tetragonal Y₅AgZn₂ in I4/mcm
functional: r²SCAN
E_f: -0.24 eV atom⁻¹

cubic BaCaZnIn in F4̄3m
functional: r²SCAN
mean Ba Bader volume: 29.2 Å3
mean Ca Bader volume: 17.4 Å3
mean Zn Bader volume: 35.0 Å3
mean In Bader volume: 45.7 Å3

tetragonal CeHfGe₂O₈ in I4̄m2
functional: r²SCAN
mean net atomic charge of Ce from Bader analysis: 2.51 e
mean net atomic charge of Hf from Bader analysis: 2.82 e
mean net atomic charge of Ge from Bader analysis: 2.47 e
mean net atomic charge of O from Bader analysis: -1.28 e

orthorhombic bismuth scandate in Pnma
functional: r²SCAN
electron effective mass: 0.55 m0

orthorhombic La₂Ag₃Al in Fmmm
functional: r²SCAN
mean net atomic charge of La from Bader analysis: 1.41 e
mean net atomic charge of Ag from Bader analysis: -0.98 e
mean net atomic charge of Al from Bader analysis: 0.10 e

monoclinic InTaI₆ in C2/m
functional: r2SCAN+rVV10
lightness (L*): 60
a* value: 1
CIELAB b*: -2
CIE 1976 a,b chroma: 2

monoclinic NiIrSe₄ in P2/m
functional: r2SCAN+rVV10
Ni 3d PDOS at EF (states/eV/Ni atom): 0.33
Ir 5d PDOS at EF (states/eV/Ir atom): 0.37
Se 4p PDOS at EF (states/eV/Se atom): 0.30

Ca2Rh5Ge4 in Fmmm
functional: r²SCAN
calculated Eg: 0.00 eV